Simulation summary

## Sc$_{6}$Ti$_{7}$Ni$_{16}$ [#225]
DFT (r2SCAN) results
density of states at the Fermi level: 0.35 per eV per atom

## La$_{5}$GaSn$_{2}$ [#140]
DFT (r2SCAN) results
density of states at the Fermi level: 0.79 per eV per atom